When interstitial O near the SiO2/4H-SiC interfaces on both polar faces (model 3) (0.3 Å into the 4H-SiC from interface 1, the Si face, (0001), of 4H-SiC against SiO2, bonded to 2 Si at charge 0, bonded to 2 Si at charge -2) is calculated with HISS (remark: one site in one model; the defect moves or rebonds away from this site; its depth differs with its charge; the same calculation in HSE06 missed its lab check), the 0/-2 trap level above the valence band edge of 4H-SiC is 2.05 eV.